formula	symmetry	functional	ε′(633 nm)	imaginary dielectric function ε2(633 nm)
Ag1 Ca4 Zn3	Pmm2, #25	r²SCAN	-11	7.0
Bi1 Ir1 O6 Ra2	Fm3̄m, #225	r²SCAN	8.1	0.41